Simulation summary

- cubic BN, C–vacancy complex (C_N–V_N), defect charge 0, Cs point symmetry: HSE06 at r²SCAN's lattice average distance between the defect C atom and 3 neighboring B atoms 1.541 Å